Computed values

Task: estimate the HSE06 hybrid DFT result for Ag$_3$BiS$_3$ (#161).
Answer: average volume per atom 23.7 A^3/atom

Q: What does r2SCAN meta-GGA give for Ca$_{13}$Pb$_2$Ti$_{15}$Tc$_2$O$_{48}$ (#1)?
A: The average volume per atom is 11.3 A^3/atom.

Q: What does HSE06 hybrid DFT give for Li$_3$Ga$_5$N$_6$ (#8)?
A: The average volume per atom is 10.5 A^3/atom.

Q: What does r2SCAN+U give for gallium vanadate (#63)?
A: The average volume per atom is 11.5 A^3/atom.

Task: estimate the r2SCAN+rVV10 result for CuSi$_2$N$_3$ (#36).
Answer: average volume per atom 9.8 A^3/atom

Q: What does r2SCAN meta-GGA give for PdAlF6 (P-1)?
A: The average volume per atom is 11.5 A^3/atom.

Q: What does r2SCAN meta-GGA give for AgMo$_2$O$_6$ (#6)?
A: The average volume per atom is 13.8 A^3/atom.

Task: estimate the HSE06 hybrid DFT result for AgGePH$_3$Br$_3$ (#160).
Answer: average volume per atom 24.1 A^3/atom